- SnSi$_3$CGe$_3$ [P3m1]: GFN1-xTB (tight binding) density of states within about 0.4 eV of the Fermi level 0.187 states/eV per atom
- Ni$_3$Co$_3$Fe$_2$ [P-4m2], Li replacing Ni (next to 4 Co, 4 Fe and 4 Ni), 8.33% Li doping: GGA-PBEsol density of states within about 0.4 eV of the Fermi level 0.897 states/eV per atom, spin polarisation near the Fermi level -42.60 %, net spin moment of the cell 46.02 μB, largest spin moment on one atom 2.683 μB
- WMoN2 [P63/mmc]: GGA-PBEsol density of states within about 0.4 eV of the Fermi level 0.372 states/eV per atom
- InAlNb$_6$ [Pm-3], neutral Nb antisite on the In site, 32-atom supercell: rSCAN density of states within about 0.4 eV of the Fermi level 1.137 states/eV per atom